DFT results

With HSE06 ΔSCF on r2SCAN+rVV10 geometries, we obtain for a surface In atom (bonded to 5 O, and to Cl of the adsorbate; 1.3 Å below the adsorbate-free surface's top heavy atom) beside reacted HfCl4 (split into Cl3Hf (on In and O) and Cl (on In)) on hydroxylated bixbyite In$_2$O$_3$(111) substrate with 3.4 × 10¹⁴ bridging OH groups/cm² (θ = 0.56 nm⁻²) (remark: its lab check passed, but had no case like this; other products may be lower) a XPS chemical shift of In 3d5/2 from the substrate component of 0.49 eV.